Calculated properties

[DFT-LDA] ZnAgBa4 [P4/mmm, #123], Pd dopant on an Ag site, dopant: Pd, 25%: density of states N(E) averaged over approximately EF ± 0.4 eV = 0.945 states/eV per atom
[r²SCAN] CuSbSe [P213, #198], Mn dopant on a Cu site, dopant: Mn, 12.5%: density of states N(E) averaged over approximately EF ± 0.4 eV = 0.438 states/eV per atom, spin polarization P close to the Fermi level = -12.00 %, total spin magnetic moment of the cell = 2.705 μB, maximum spin magnetic moment on a single atom = 3.634 μB
[AM05] GaIn9Mg2 [P4/mmm, #123]: density of states N(E) averaged over approximately EF ± 0.4 eV = 0.429 states/eV per atom
[OFR2] Pt4SnSe10 [P-3m1, #164]: density of states N(E) averaged over approximately EF ± 0.4 eV = 0.194 states/eV per atom
[r2SCAN+SOC] Cu3Pd3Mg2 [Pmmm, #47], Zn dopant on a Cu site (next to 4 Cu, 4 Mg and 4 Pd), 1 in every 12 substituted: density of states N(E) averaged over approximately EF ± 0.4 eV = 0.229 states/eV per atom
[SOGGA] Pt5Zr3 [P4/mmm, #123], Hf dopant on a Zr site (14-fold site), 1 in every 12 substituted: density of states N(E) averaged over approximately EF ± 0.4 eV = 0.466 states/eV per atom
[DFT-LDA] AgGa2Se4 [P-42m], Mn substituting for Ag, 1 in 4: density of states N(E) averaged over approximately EF ± 0.4 eV = 0.394 states/eV per atom, spin polarization P close to the Fermi level = 15.20 %, total spin magnetic moment of the cell = 3.937 μB, maximum spin magnetic moment on a single atom = 3.844 μB
[GGA-PBEsol] Fe3Te8 [R-3, #148]: density of states N(E) averaged over approximately EF ± 0.4 eV = 0.710 states/eV per atom, spin polarization P close to the Fermi level = -24.87 %, maximum spin magnetic moment on a single atom = 0.466 μB
[OFR2] Ti4SiC2S [P-6m2, #187]: density of states N(E) averaged over approximately EF ± 0.4 eV = 0.371 states/eV per atom
[GGA-PBEsol] ScRhGaAl4 [P4/mmm], Zn substituting for Al, 1 in 16: density of states N(E) averaged over approximately EF ± 0.4 eV = 0.291 states/eV per atom
[r²SCAN] RuLaNAs [P4/nmm, #129]: density of states N(E) averaged over approximately EF ± 0.4 eV = 0.388 states/eV per atom
[DFT-LDA] NiRuW2 [P4/mmm, #123]: density of states N(E) averaged over approximately EF ± 0.4 eV = 0.622 states/eV per atom